With GGA-PBEsol, we obtain for a neutral native Ta interstitial in Ta2CSi (space group No. 194) (32-atom cell, from the pure elements) a formation energy of 2.64 eV.